According to r2SCAN molecular dynamics, the Si primary knock-on atom (PKA) in Si<sub>2</sub>N<sub>2</sub>O (sinoite-type, c < b < a setting, N_3O_1 site, 200-atom supercell, 0 K, PKA direction ~3° from [100], 59° from a nearest-neighbour bond direction, impact parameter 1.5 Å to the N atom 0.9 Å ahead, one run with a 51.4 eV PKA) has a closest approach between any oxygen atom and any silicon atom in the cell of 1.25 angstrom and a d<sub>min</sub>(Si–Si) reached in the cell of 1.55 angstrom.